With PET-OMat-S (machine-learned potential), we obtain for the (1 0 1) surface of La₂Cu₂In (space group P4/mbm, #127) (3.5 Å film) a surface formation energy of 0.97 J m-2.
Calculations on a two-dimensional structure of hexagonal ZnIn₂S₄ (space group P6₃mc, #186) (2 layers) with r2SCAN+D3(BJ) (remark: doubtful) yield an E_vac − E_F of 7.07 eV.